| crystal | symmetry | system | theory | result |
|---|---|---|---|---|
| wurtzite AlN | P63mc | Li on Al's site next to a vacancy of N, charge 0, spin 1/2, about Cs symmetry | DD-PBE0 on HSE06 geometries | total spin-up minus spin-down population of the Al atoms 0.66 electrons; total spin-up minus spin-down population of the Li atoms 0.08 electrons; total spin-up minus spin-down population of the N atoms 0.27 electrons |
| sapphire (Al$_{2}$O$_{3}$) | - | Ta in an interstitial position (Ta$_{i}$), charge state +1, total spin 1, approximate point group S$_{6}$ | PBEsol on HSE06 geometries | total spin-up minus spin-down population of the Al atoms 0.16 electrons; total spin-up minus spin-down population of the O atoms 0.60 electrons; total spin-up minus spin-down population of the Ta atoms 1.24 electrons |